First-principles data

Within ωB97M-V/SMD//B3LYP-D4, the aqueous cleavage of the Si-O bond of Si(CH2Cl)(OH)2-OSiH3 (a cluster model of a low-k film or a silane's monolayer) by HF (3 further explicit waters, etchant at 1 mol/L, associative path) (remark: this method missed its lab check) is found to have a ΔEel(separated reactants → product complex) of -48.0 kJ/mol.
Within ωB97M-V/SMD//B3LYP-D4, the reaction in which HF, acting with HCl, splits the Si–O bond of Si(CH3)(OH)2–OSiH3 (a cluster model of a low-dielectric-constant organosilicate) in water (associative mechanism, 3 additional explicit waters, preformed etchant complex at 1 mol/L) (remark: this method missed its lab check) is found to have a ΔEel(separated reactants → product complex) of -66.7 kJ/mol.
Within ωB97M-V/SMD//B3LYP-D4, the aqueous cleavage of the Si-F bond of Si(OSiH3)2(OH)-F (a cluster model of fluorinated SiO2) by water (helped by HF) (3 further explicit waters, etchant at 1 mol/L, associative path) (remark: this method missed its lab check) is found to have a ΔEel(separated reactants → product complex) of -21.6 kJ/mol.
Within ωB97M-V/SMD//B3LYP-D4, the Ga–N bond-breaking reaction in the etching of GaN by aqueous HF2⁻ with NH4⁺, modeled by the Ga(OH)2(H2O)-NHGa(OH)2(H2O) cluster (pathway with the new ligand coordinating to the metal first, 3 additional explicit waters, preformed etchant complex at 1 mol/L) (remark: this method missed its lab check; includes the metal's uptake of water; the metal may hold too few waters; forms with a further bridge, which can be much lower, were left out) is found to have a ΔEel(separated reactants → product complex) of -107.1 kJ/mol.
the reaction of H3PO4 with Si(OSiH3)(OH)F–OSiH3 (model compound for SiO2) that cleaves the Si–O linkage in aqueous solution (1 M etchant, 3 more waters treated explicitly, associative channel) was studied in ωB97M-V/SMD//B3LYP-D4 (remark: this method missed its lab check), where its ΔEel(separated reactants → product complex) equals -36.7 kJ/mol.
the aqueous cleavage of the W-O bond of WO2(OH)-OWO2OH (a cluster model of WO3) by HF with H3O⁺ (3 further explicit waters, etchant at 1 mol/L, its parts already together, a path on which the metal first binds the new group) was studied in ωB97M-V/SMD//B3LYP-D4 (remark: this method missed its lab check; includes the metal's uptake of water; the metal may hold too few waters; forms with a further bridge, which can be much lower, were left out), where its ΔEel(separated reactants → product complex) equals -124.9 kJ/mol.
HF-mediated Ga–O bond scission in [Ga(OH)3–OSi(OH)3]⁻ (Ga silicate cluster model) in water (pathway with the entering group first bound to the metal, at 1 M etchant with 3 more explicit waters) was studied in ωB97M-V/SMD//B3LYP-D4 (remark: this method missed its lab check; includes the metal's uptake of water; the metal may hold too few waters; forms with a further bridge, which can be much lower, were left out), where its ΔEel(separated reactants → product complex) equals -80.0 kJ/mol.
V–O bond cleavage in VO(OH)2-OVO(OH)2 (a cluster model of V2O5) by F⁻ in aqueous solution (pathway with the entering group first bound to the metal, at 1 M etchant with 3 more explicit waters) was studied in ωB97M-V/SMD//B3LYP-D4 (remark: this method missed its lab check; includes the metal's uptake of water; the metal may hold too few waters; forms with a further bridge, which can be much lower, were left out), where its ΔEel(separated reactants → product complex) equals -79.9 kJ/mol.
Within ωB97M-V/SMD//B3LYP-D4, the aqueous cleavage of the Ga-P bond of GaCl2(H2O)-PH2 (a cluster model of GaP) by HBr (3 further explicit waters, etchant at 1 mol/L, its parts already together, a path on which the metal first binds the new group) (remark: this method missed its lab check; includes the metal's uptake of water; the metal may hold too few waters) is found to have a ΔEel(separated reactants → product complex) of -74.6 kJ/mol.
the W–O bond-breaking reaction in the etching of WO3 by aqueous HF2⁻ with NH4⁺, modeled by the WO2(OH)-OWO2OH cluster (pathway with the new ligand coordinating to the metal first, 3 additional explicit waters, preformed etchant complex at 1 mol/L) was studied in ωB97M-V/SMD//B3LYP-D4 (remark: this method missed its lab check; includes the metal's uptake of water; the metal may hold too few waters; forms with a further bridge, which can be much lower, were left out), where its ΔEel(separated reactants → product complex) equals -111.0 kJ/mol.
Within ωB97M-V/SMD//B3LYP-D4, OH⁻-induced Si–Si cleavage of SiH2(OH)-SiH2SiH3 in water (cluster model for Si) (1 M etchant, 3 more waters treated explicitly, associative channel) (remark: this method missed its lab check) is found to have a ΔEel(separated reactants → product complex) of -167.1 kJ/mol.
the aqueous cleavage of the Si-N bond of Si(NH2)2F-NHSiH3 (a cluster model of silicon nitride) by HF2⁻ (4 further explicit waters, etchant at 1 mol/L, associative path) was studied in ωB97M-V/SMD//B3LYP-D4 (remark: this method missed its lab check), where its ΔEel(separated reactants → product complex) equals -138.8 kJ/mol.
the HF-induced Si-Si cleavage of the SiGe model cluster SiH2(OH)-Si(SiH3)(GeH3)2 in water (1 M etchant, 3 more waters treated explicitly, associative channel) was studied in ωB97M-V/SMD//B3LYP-D4 (remark: this method missed its lab check), where its ΔEel(separated reactants → product complex) equals -141.0 kJ/mol.
the aqueous cleavage of the P-F bond of [PH(O)2-F]⁻ by acid hydrolysis with H3O⁺ (3 further explicit waters, etchant at 1 mol/L, associative path) was studied in ωB97M-V/SMD//B3LYP-D4 (remark: this method missed its lab check; probably too high, as the hydronium must stay beside the bond), where its ΔEel(separated reactants → product complex) equals -55.7 kJ/mol.
Within ωB97M-V/SMD//B3LYP-D4, the aqueous cleavage of the Ge-Si bond of Ge(SiH3)(OH)2-SiH3 (a cluster model of SiGe) by water (3 further explicit waters, in pure water, associative path) (remark: this method missed its lab check) is found to have a ΔEel(separated reactants → product complex) of -52.8 kJ/mol.
Within ωB97M-V/SMD//B3LYP-D4, Hf-O bond breaking by aqueous H2O2 in the HfF3-OSi(OH)3 cluster model of Hf silicate without splitting the etchant's O-O bond (pathway with the entering group first bound to the metal, at 1 M etchant with 3 more explicit waters) (remark: this method missed its lab check; includes the metal's uptake of water; the metal may hold too few waters; forms with a further bridge, which can be much lower, were left out) is found to have a ΔEel(separated reactants → product complex) of -138.1 kJ/mol.